DFT results

| formula | case | method | remark | result |
|---|---|---|---|---|
| α-cristobalite SiO₂(101) slab terminated by 4.9 single Si–OH groups per nm² of surface | etch step (*O)3GeF + H2O(g) → (*O)2GeF(OH) + *OH (H2O breaking the Ge-O back bond; Ge in place of the reacting Si atom), periodic slab with a lateral area of 1.63 nm² | r2SCAN+rVV10 | - | ZPE(TS) − ZPE(adsorbed reactant) -0.09 eV; zero-point vibrational energy (ZPVE) contribution to the transition state energy relative to isolated reactants 0.01 eV; ΔZPE for reactant adsorption 0.1 eV; ZPE correction to the reaction energy (separated reactants → product) 0.10 eV |
| Si(001)-(2×1), bare except at the reaction site | reaction B(C2H5)2* → BC2H5* + H* + C2H4(g) (β-hydride elimination; the group's β H atom goes to a surface Si atom that is two bonds from its site) at the two atoms of one dimer (Si-B(C2H5)2 and Si-H), 2.36 nm² slab cell | r2SCAN+rVV10 | the saddle covers only part of the step | zero-point correction to the activation barrier -0.20 eV |
| otherwise H-covered (0001̄) surface of 4H-SiC | reaction C2H2(g) → C2H2* (addition to dangling bonds; one C atom bonds to the bare site) at a bare C atom, H* on an C next to the site, 0.98 nm² cell | r2SCAN+rVV10 | - | zero-point correction to E_a from the adsorbed state -0.02 eV; zero-point vibrational energy (ZPVE) correction to the TS energy, relative to the separated reactants 0.00 eV; zero-point correction to E_ads before reaction 0.02 eV; zero-point energy correction to the reaction energy from the separated reactants to the product 0.09 eV |
| otherwise hydrogen-covered silicon (001)-(2×1) surface | reaction Ge2H6(g) → Ge2H5* + H* (dissociative adsorption) at the two atoms of one dimer (bare Ge and bare Ge), 2.36 nm² slab cell | r2SCAN+rVV10 | - | zero-point correction to E_a from the adsorbed state -0.04 eV; zero-point vibrational energy (ZPVE) correction to the TS energy, relative to the separated reactants -0.02 eV; zero-point correction to E_ads before reaction 0.01 eV; zero-point energy correction to the reaction energy from the separated reactants to the product 0.04 eV |
| otherwise H-terminated Ge(110) | reaction SiH2Cl2(g) → SiH2Cl* + Cl* (dissociative adsorption) at two bonded surface atoms (bare Ge and bare Ge), 1.36 nm² slab cell | r2SCAN+rVV10 | - | zero-point correction to E_a from the adsorbed state -0.02 eV; zero-point vibrational energy (ZPVE) correction to the TS energy, relative to the separated reactants 0.00 eV; zero-point correction to E_ads before reaction 0.01 eV; zero-point energy correction to the reaction energy from the separated reactants to the product 0.02 eV |
| clean GaN(0001)-(2×2) with Ga adatoms | reaction GeH4(g) → GeH3* + H* (dissociative adsorption; GeH3 goes to the Ga rest atom and H to the Ga adatom) at an adatom and the nearest rest atom (bare Ga and bare Ga), 1.05 nm² slab cell | r2SCAN+rVV10 | - | zero-point correction to E_a from the adsorbed state -0.10 eV; zero-point vibrational energy (ZPVE) correction to the TS energy, relative to the separated reactants -0.07 eV; zero-point correction to E_ads before reaction 0.02 eV; zero-point energy correction to the reaction energy from the separated reactants to the product 0.02 eV |
| Re(0001) with 3.8 O per nm² on its terrace | etch step *ReO + *O → ReO2(g) (the Re is an adatom, and takes O from the terrace), 1.05 nm² cell | r2SCAN+rVV10 | - | zero-point correction to the activation barrier -0.02 eV |
| H-covered diamond(001)-2×1 | reaction H* + H* → H2(g) (recombinative desorption) at the two atoms of one dimer (C-H and C-H), 1.01 nm² slab cell | r2SCAN+rVV10 | its electronic state is in doubt; the saddle may be that of another motion | zero-point correction to the activation barrier -0.33 eV |
| monoclinic HfO₂(1̄11) hydroxylated with 2.3 terminal OH, 2.3 bridging OH and 2.3 H₂O per nm² | etch step *Hf + *OH + HF(g) → *Hf-F + H2O(g) (HF turning OH into H2O), lateral cell area of 1.31 nm² | r2SCAN+rVV10 | - | zero-point vibrational energy correction to the barrier from the adsorbed state -0.02 eV; ZPE correction to E_TS (referenced to separated reactants) 0.05 eV; ΔZPE of adsorption before reaction 0.08 eV; zero-point contribution to the reaction energy with reactants and products both at infinite separation -0.01 eV |
| clean InP(110) surface | reaction Al (adatom) + In (top layer) → Al (top layer) + In (adatom) (an adatom's exchange into the top layer), 1.47 nm² slab cell | r2SCAN+rVV10 | - | zero-point correction to the activation barrier -0.01 eV; ZPE correction to the reaction energy 0.00 eV |